Simulation summary

compound; symmetry; case; functional; remark; result
amorphous In-Zn-O with In:Zn = 1:1; -; "O atom (bonded to 2 In and 2 Zn; 3.06 Å from the defect) at an O vacancy (charge 0; the missing O was bonded to 2 In and 1 Zn; nearest metals Zn at 1.7 Å, In at 1.7 Å, In at 2.1 Å, In at 3.2 Å and In at 3.4 Å)"; DFT (r2SCAN); "not checked against measurements; a learned potential made the glass; with the core hole its sign may differ"; "initial-state contribution to the O 1s binding energy shift from the average over O atoms in the defect-free film 0.31 eV; O 1s binding energy shift in the initial-state approximation, relative to the same atom without the defect 0.14 eV"
α-cristobalite SiO2(101) with 2.4 OSiMe3 and 2.4 OH per nm²; -; etch step (*O)Si(CH3)3 + HF(g) → *OH + SiF(CH3)3(g) (HF breaking the last Si-O back bond), 1.63 nm² cell; RPBE//r2SCAN+rVV10; r2SCAN+rVV10 missed its lab check on barriers; "activation energy E_a, referenced to the adsorbed state 1.22 eV; transition-state energy relative to the separated reactants 1.23 eV; reverse activation barrier relative to the adsorbed products 2.57 eV"
alpha-gallium mononitride; -; Fe_Ga-Vac_Ga complex, charge -2, spin 3, about C1 symmetry, nucleus: Fe with 4 N at 1.84 to 2.00 Å, part of the defect and with the most spin; PBEsol on HSE06 geometries; not a gapped ground state in this method; Voronoi spin population of the atom 3.766 electrons
CH3N(CH3)CH2CH2NCH2 adsorbed on Si-terminated CoSi2(111); -; -; r2SCAN+rVV10//rev-vdW-DF2; the same calculation in rev-vdW-DF2 missed its lab check; "adsorption energy ΔE_ads (exothermic negative) -2.40 eV; formation energy referenced to gas-phase CH4, NH3 and H2 4.58 eV"
amorphous InGaZnO4 of low density (5.24 g/cm³); -; "O atom (bonded to 1 In, 1 Ga and 1 Zn; 3.69 Å from the defect) at interstitial H (charge -1; as H on metal; nearest metals In at 1.8 Å, In at 2.9 Å, Zn at 3.3 Å, In at 3.4 Å and Zn at 3.5 Å)"; DFT (r2SCAN); "such values missed their lab check; a learned potential made the glass; usually not the lowest form at this charge"; "¹⁷O quadrupole coupling C_Q (eQV_zz/h) 4.44 MHz; electric-field-gradient (EFG) asymmetry η 0.28"
monoclinic polymorph of Hf0.5Zr0.5O2 (space group P21/c); -; Hf16Zr16O64 SQS supercell, one configuration, matched to the polar phase's (101) plane at +3% biaxial strain, own lowest-energy orientation; r2SCAN+rVV10; not checked against measurements; "pseudocubic short-axis length 5.011 Å; intermediate edge length of the pseudocubic cell 5.132 Å; largest pseudocubic lattice parameter 5.191 Å"
amorphous In2O3 containing an F_i defect; -; site where it relaxes to a fluoride ion in charge state -1, F coordinated to two In atoms at 2.22 and 2.24 Å, E_F at the CBM, relative to ½F2; DD-PBE0; "a learned potential made the glass; not checked against measurements; one site in one model"; formation energy in charge state -1 -2.82 eV
gaseous Hacnac; -; name: 4-methylamino-3-penten-2-one; ωB97M-V//ωB97X-D3(BJ); "more diffuse functions might bind the anion more; the ion is at best metastable; a dipole-bound anion wouldn't show in this basis"; AEA -0.43 eV
β-Si3N4 (0001) with surface densities of 6.0 nm⁻² for NH2 and 6.0 nm⁻² for NH; -; "surface N atom (bonded to 2 Si, and to Hf of the adsorbate; 1.5 Å below the adsorbate-free surface's top heavy atom) beside the adsorbed product of the step Hf-N-H* + BCl3 → Hf-N-BCl2* + HCl (earlier: HfCl4 binds at N-H and loses Cl as HCl, then NH3 replaces the grafted group's Cl with NH2, releasing HCl (three times)), at a coverage of 0.67/nm²"; r2SCAN on r2SCAN+rVV10 geometries; the product may have lower forms; "atoms-in-molecules (AIM) charge on N in the ground state -2.17 e; Bader charge on core-ionised N, counting the hole's positive charge -1.64 e"
Ca/Zr co-substituted wurtzite GaN with cation-site fractions of 16.7% Ca and 16.7% Zr; -; zero pressure, one Ga32Ca8Zr8N48 SQS; hybrid DFT (HSE06); not checked against measurements; piezoelectrically stiffened longitudinal sound velocity along the c axis 6.63 km s⁻¹
gaseous Si(SiMe3)F3; -; name: trifluoro(trimethylsilyl)silane; ωB97M-V//ωB97X-D3(BJ); -; "ionisation energy (vertical) 10.51 eV; AIE 9.46 eV"
pristine W(110); -; "surface W atom (bonded to 10 W, and to Cl of the adsorbate; level with the adsorbate-free surface's top heavy atom; one of 7 alike) beside the adsorbed product of the step MoOCl4 → MoOCl3* + Cl*, at a coverage of 0.88/nm²"; RPBE ΔSCF on r2SCAN+rVV10 geometries; "its lab check passed, but had no case like this; not fully relaxed in its magnetic state; the product may have lower forms"; "binding energy E_b of the tungsten 4f7/2 level with respect to the Fermi energy after calibration to one experimental line 31.22 eV; ΔE_B(W 4f7/2) relative to the substrate line -0.17 eV"
2Ga+1Al-backed N dangling-bond trap near Si3N4 on polar-face Al0.25Ga0.75N; -; 0.8 Å into the Al0.25Ga0.75N from interface 2, the N face, (000-1), of Al0.25Ga0.75N against Si3N4, total charge 0, reaction: N• + H2 → N-H + H; LC-ωPBE; "one path at one site in one model; the released atom ends up bonded, not free; not checked against measurements"; ΔE = E_final − E_initial -0.38 eV
cluster of 2 Re atoms on a WSe2 monolayer; -; before reaction with the surface; rev-vdW-DF2; "the same calculation in r2SCAN+rVV10 missed its lab check; rests on an intact structure that is metastable against reacting with the surface"; energy of the heaped or upright form less the flat-lying form -0.55 eV
a-HfO2 (6.7 OH/nm²); -; "reaction O-H* + HfCp(NMe2)3 → O-Hf(C5H5)(NMe2)2* + HNMe2 (HfCp(NMe2)3 = (cyclopentadienyl)tris(dimethylamido)hafnium) at a full inhibitor layer of benzenethiol (bound by PhSH + OH* → C6H5S* + H2O; 4.2 per nm²), 1.19 nm² periodic slab, gas held at 10 Pa"; transition-state theory on ωB97M-V//r2SCAN+rVV10; "not checked against measurements; a higher saddle may lie on the way; a surface atom is drawn up, over an unknown barrier; an unconfirmed saddle; one patch of a glass that a learned potential made; with estimated vibrations"; "Arrhenius parameter E_a for the rate constant from the adsorbed state at 250 °C 2.97 eV; common logarithm of the forward reaction rate coefficient (per second, from the adsorbed state) at 250 °C -20.5; log10 γ (γ = reaction probability per collision) at 250 °C -31.6"
reaction step from MoF6* and SiH3* to MoF5* and SiH3F* on the Mo(110) facet; -; -; optB88-vdW//rev-vdW-DF2; "the same calculation in rev-vdW-DF2 missed its lab check; an adsorbed state has a lower form, perhaps behind a barrier; only an estimate, as no saddle converged"; reaction barrier referenced to the separately adsorbed reactants 1.23 eV
bare Ru(0001) surface; -; "reaction [C3H8N]* + HfCp(NMe2)3 → NMe2* + [C3H8N]Hf(C5H5)(NMe2)2* (HfCp(NMe2)3 = (cyclopentadienyl)tris(dimethylamido)hafnium) at a full inhibitor layer of trimethylamine (bound by NMe3 → C3H8N* + ½ H2; 3.2 per nm²), less one molecule per cell,, 1.57 nm² periodic slab model"; rev-vdW-DF2//r2SCAN+rVV10; "not checked against measurements; a product has no bond to the surface, and might desorb"; ΔE_rxn (separated reactants → adsorbed products) 0.06 eV
SrTiO3–LaAlO3 perovskite superlattice with (001) orientation; -; 1 and 1 cation planes in turn, stress-free, space group P4bm, pseudocubic axes a ≤ b, single domain at 0 K and fixed strain; DFT-LDA; "the same calculation in r2SCAN+rVV10 missed its lab check; omits the quantum motion that keeps real SrTiO3 non-polar"; "dielectric constant κ normal to the layers, averaged over the field range ±1 MV/cm 25.9; polarization induced by 1 MV/cm (normal to the layers, in the stiffer sense) 2.21 μC/cm²; energy density stored at 1 MV/cm (normal to the layers, in the stiffer sense) 1.10 J/cm³; polarization induced by 1 MV/cm (normal to the layers, in the softer sense) 2.21 μC/cm²; energy density stored at 1 MV/cm (normal to the layers, in the softer sense) 1.11 J/cm³"
Os; P63/mmc; -; PBEsol + Boltzmann transport with electron-phonon scattering; the same calculation in r2SCAN missed its lab check on Hall coefficients for a constant mean free path; "ordinary Hall coefficient for B ∥ a and ω_cτ ≪ 1 at 295 K (R_H < 0 for electrons) 1.22 ×10⁻¹⁰ m³/C; ordinary part of the weak-field Hall coefficient at 295 K for H//c (R_H < 0 if electron-like) 0.881 ×10⁻¹⁰ m³/C; low-field ordinary Hall constant at 295 K, averaged over field directions (positive if hole-like) 1.11 ×10⁻¹⁰ m³/C; phonon-limited Hall mobility at 295 K from direction-averaged transport coefficients 16 cm²/Vs"
hexagonal La2O3; P-3m1; interstitial H, in its lowest form at each charge; DD-r2SCAN; not checked against measurements; "defect relaxation volume in charge state -1 at E_F = E_VBM 2.9 Å³; Ω_rel for q = -1 with E_F at the conduction-band minimum 2.5 Å³; sensitivity of the defect formation energy to biaxial tensile strain in the (001) plane, charge state -1, electron chemical potential at the VBM -96 meV/%; linear coefficient of E_f(ε) for uniaxial stress in the [100] direction, ε > 0 in tension, charge state -1, ε_F at the VBM -18 meV/%"
a-InGaZnO (In:Ga:Zn = 3:2:1); -; "O atom (neighbours Ga at 1.84 Å (which has 4 O), Zn at 1.96 Å (4 O), In at 2.04 Å (4 O); 2.72 Å from the defect) at an O vacancy (charge +2; the missing O was bonded to 2 In and 1 Zn; nearest metals In at 2.3 Å, In at 2.6 Å, Zn at 2.8 Å, Ga at 2.9 Å and Ga at 3.4 Å)"; r2SCAN ΔSCF; "not checked against measurements; a learned potential made the glass; without the cell's charged background, about 0.2 eV higher per unit of positive charge"; core-electron binding energy shift ΔCEBE of O 1s from the O mean in the defect-free film 0.23 eV
4H-SiC(0001), with one H on each top Si atom, after adsorbing 2.0 HF per nm²; -; in-plane supercell area: 0.98 nm2; r2SCAN+rVV10; "a rebuilt layer, which a real surface needn't reach; on the hexagonally stacked one of this polytype's two terraces"; "mean Bader charge of added H bonded to 1 C 0.00 e; average H-C distance for added H with 1 bonded C neighbors 1.082 Å"
bcc W(110) / one sheet of graphene / fcc Cu(111) junction; -; stack given bottom to top, 7:9:9 coincidence cells, strain up to 2.6%, sequential in-plane rotations 6° then 0° of the close-packed rows relative to the layer below, sheet referenced to its zigzag rows; r2SCAN + Landauer transport; "this method missed its lab check on sharp joins of pure metals; an idealized interface"; "specific resistance 5.91 fΩ m²; electron reflection coefficient R (mean), bottom W side incidence 82.9 %; 1 − T̄ for electrons incident from the upper Cu (T̄ = mean transmission probability) 87.3 %; Landauer–Büttiker conductance per unit area 0.1440 ×10¹⁵ S/m²"
CH3CH* ⟶ CH2CH* + H* at the Al-terminated (110) facet of γ-phase TiAl; -; -; RPBE//rev-vdW-DF2; -; forward activation barrier from the adsorbed reactant 1.21 eV
gaseous InBr3(py)⁻; -; doublet, anion of: tribromo(pyridine)indium; ωB97X-D3(BJ); -; "indium–bromine distance (centre to ligand) 2.500 Å; d(In–N) 2.089 Å; smallest Br–In–Br bond angle 109 deg; widest Br–In–Br angle 113 deg; smallest Br–In–N bond angle 107 deg; widest angle at indium between In–Br and In–N bonds 111 deg"
SiI2CH3(ads) → SiICH3(ads) + I(ads) on the Cu(111) surface; -; -; RPBE//rev-vdW-DF2; "the saddle is mainly another motion than the bond's breaking; further bonds break past the saddle; the top lies below the separated reactants or products"; forward activation barrier from the adsorbed reactant 0.37 eV
aqueous cleavage of the Ge-Ge bond of Ge(GeH3)(OH)2-GeH3 (a cluster model of germanium) by water (helped by F⁻); -; 1 M etchant, +3 explicit H2O, direct reaction, no adduct formed; ωB97M-V/C-PCM//B3LYP-D4; this method missed its lab check; "Gibbs free energy of the reactant complex relative to the separated reactants at 25 °C 14.5 kJ/mol; free energy of the first transition state (Ge–O bond formation, Ge–Ge bond breaking and hydrogen transfer) with respect to the isolated reactants at 25 °C 100.8 kJ/mol; Gibbs energy of the first intermediate relative to the separated reactants (with the bond broken and a new group on the center, 25 °C) 94.0 kJ/mol; ΔG of the second intermediate vs. separated reactants (bond broken, new group bound to the center, 25 °C) 106.1 kJ/mol; ΔG‡ for H transfer via TS3 measured from the separated reactants at 25 °C 103.9 kJ/mol; free energy of the product complex with respect to the isolated reactants at 25 °C 0.1 kJ/mol"
gas-phase reaction SeMeI → SeMe + I; -; -; PBE0-D3(BJ); spin-orbit coupling is treated only roughly; "bond dissociation energy at 298 K (as an enthalpy) 177.0 kJ/mol; ΔS_rxn at 298 K and 1 bar 113 J/(mol K)"
gas-phase dissociative ionization e⁻ + InCl2(NEt2) → InCl(NEt2)⁺ + Cl + 2 e⁻; -; -; B2GP-PLYP-D3(BJ)//ωB97X-D3(BJ); not checked against measurements; reaction threshold energy from thermochemistry at 0 K 10.54 eV
amorphous In-Ga-Zn oxide (In:Ga:Zn = 2:1:1); -; "Ga atom (with a share of the trapped electrons; neighbours O at 1.85, 1.85 and 1.97 Å; nearest metal In at 2.77 Å; 5.24 Å from the defect) at interstitial H (charge -1; as a hydroxyl; nearest metals Ga at 2.4 Å, Zn at 2.6 Å, Ga at 2.6 Å, Ga at 2.6 Å and In at 2.9 Å)"; r2SCAN ΔSCF; "not checked against measurements; a learned potential made the glass; the structure isn't a minimum in HSE06; metals trap two of the electrons, and in HSE06 such forms are almost never as stable as charge +1; includes a lasting rearrangement of the glass; without the cell's charged background, about 0.2 eV higher per unit of positive charge"; core-electron binding energy shift ΔCEBE of Ga 2p from the Ga mean in the defect-free film -0.15 eV
gas-phase reaction Si(NHEt)(NMe2)3 → SiH(NMe2)3 + HN=CHMe; -; -; CCSD(T)//PBE0-D3(BJ); not checked against measurements; one-step activation enthalpy at 298 K 320.8 kJ/mol
gaseous SnH3(NEt2)⁺; -; doublet, cation of: (diethylamido)trihydridotin; ωB97X-D3(BJ); -; zero-point energy correction 4.351 eV